Task: estimate the r2SCAN meta-GGA result for YLuZr2Co2Ni2Al2 (Pmm2).
Answer: V/N 17 Å³/atom

Q: What does HSE06 hybrid DFT give for orthorhombic SnKH (Ama2)?
A: The V/N is 28 Å³/atom.

Task: estimate the AM05 result for rhombohedral Au₃O₂ (R3̄m).
Answer: V/N 16 Å³/atom

Q: What does DFT (PBEsol) give for monoclinic Ga₆NP₃As₂ (Pm)?
A: The V/N is 19 Å³/atom.

Q: What does PET-MAD-S 1.6+D3(BJ) (machine-learned potential) give for Sc2CF2 (P-3m1)?
A: The V/N is 12 Å³/atom.

Task: estimate the DFT (PBEsol) result for tetragonal Pd₄Si (P4/nbm).
Answer: V/N 15 Å³/atom

Task: estimate the DFT (PBEsol) result for orthorhombic ordered MgGe₀.₅Si₀.₅N₂ (Pmn2₁).
Answer: V/N 11 Å³/atom

Q: What does HSE06 hybrid DFT give for monoclinic Mn₂SbVO₆ (P2₁/c) (remark: not the ground state)?
A: The V/N is 11 Å³/atom.